formula  theory  remark  hole barrier from the lower sheet into the upper [eV]
Mo0.75W0.25Te2/HfS2 vdW heterojunction  r2SCAN+rVV10 with HSE06 band edges  unreliable, as it has next to no gap; this method failed a lab check: barrier for holes  -1.76
PtSSe/PdSe2 vdW heterojunction  r2SCAN+rVV10 with HSE06 band edges  this method failed a lab check: barrier for holes  0.0348
LaOCl/WSSe vdW heterojunction  r2SCAN+rVV10 with HSE06 band edges  this method failed a lab check: barrier for holes  2.89
Mo0.25W0.75Se2/ZrNI vdW heterojunction  r2SCAN+rVV10 with HSE06 band edges  this method failed a lab check: barrier for holes  -0.0582
Mo0.25W0.75Te2 on WS2  r2SCAN+rVV10 with HSE06 band edges  this method failed a lab check: barrier for holes  -1.01
PdSe2/WSe2 vdW heterojunction  r2SCAN+rVV10 with HSE06 band edges  this method failed a lab check: barrier for holes  0.686
MoSeTe/WS2 vdW heterojunction  r2SCAN+rVV10 with HSE06 band edges  this method failed a lab check: barrier for holes  -0.805
BiOCl on SnS2  r2SCAN+rVV10 with HSE06 band edges  this method failed a lab check: barrier for holes  0.801
WSeS/WTeS vdW heterojunction  r2SCAN+rVV10 with HSE06 band edges  this method failed a lab check: barrier for holes  -0.123
Mg(OH)2/HfNI vdW heterojunction  r2SCAN+rVV10 with HSE06 band edges  this method failed a lab check: barrier for holes  0.472
TiNBr on SiH  r2SCAN+rVV10 with HSE06 band edges  unreliable, as it has next to no gap; this method failed a lab check: barrier for holes  1.06
PtSeS/PdS2 vdW heterojunction  r2SCAN+rVV10 with HSE06 band edges  this method failed a lab check: barrier for holes  0.381
BiOCl/GaGeTe vdW heterojunction  r2SCAN+rVV10 with HSE06 band edges  this method failed a lab check: barrier for holes  2.84
ScOBr/HfSe2 vdW heterojunction  r2SCAN+rVV10 with HSE06 band edges  this method failed a lab check: barrier for holes  2.22
PdSe2/WSeTe vdW heterojunction  r2SCAN+rVV10 with HSE06 band edges  this method failed a lab check: barrier for holes  1.18
MoTe2/PtSeTe vdW heterojunction  r2SCAN+rVV10 with HSE06 band edges  this method failed a lab check: barrier for holes  0.301
HfSe2/HfS3 vdW heterojunction  r2SCAN+rVV10 with HSE06 band edges  this method failed a lab check: barrier for holes  -0.684
MgAl2Se4/MoSi2N4 vdW heterojunction  r2SCAN+rVV10 with HSE06 band edges  this method failed a lab check: barrier for holes  -0.641
GeH/GaTe vdW heterojunction  r2SCAN+rVV10 with HSE06 band edges  this method failed a lab check: barrier for holes  -0.517
arsenene on HgI2  r2SCAN+rVV10 with HSE06 band edges  this method failed a lab check: barrier for holes  -0.724
SrFI/ZrSe2 vdW heterojunction  r2SCAN+rVV10 with HSE06 band edges  this method failed a lab check: barrier for holes  1.23
HfSe2/Mo0.25W0.75S2 vdW heterojunction  r2SCAN+rVV10 with HSE06 band edges  this method failed a lab check: barrier for holes  -0.0947
PtSSe/WSe2 vdW heterojunction  r2SCAN+rVV10 with HSE06 band edges  this method failed a lab check: barrier for holes  0.727
PtSSe/MoS2 vdW heterojunction  r2SCAN+rVV10 with HSE06 band edges  this method failed a lab check: barrier for holes  -0.210
Mo0.5W0.5Se2/antimonene vdW heterojunction  r2SCAN+rVV10 with HSE06 band edges  this method failed a lab check: barrier for holes  0.533
CdCl2/BiOBr vdW heterojunction  r2SCAN+rVV10 with HSE06 band edges  this method failed a lab check: barrier for holes  1.04
MoSeTe/HfSSe vdW heterojunction  r2SCAN+rVV10 with HSE06 band edges  unreliable, as it has next to no gap; this method failed a lab check: barrier for holes  -1.11
WS2/PdS2 vdW heterojunction  r2SCAN+rVV10 with HSE06 band edges  this method failed a lab check: barrier for holes  -0.372
MoSTe on antimonene  r2SCAN+rVV10 with HSE06 band edges  this method failed a lab check: barrier for holes  -0.0467
Mo0.25W0.75Te2/MoS2 vdW heterojunction  r2SCAN+rVV10 with HSE06 band edges  this method failed a lab check: barrier for holes  -1.35
PtTe2 on WTe2  r2SCAN+rVV10 with HSE06 band edges  this method failed a lab check: barrier for holes  -0.267
BiOCl on Mo0.25W0.75S2  r2SCAN+rVV10 with HSE06 band edges  this method failed a lab check: barrier for holes  2.22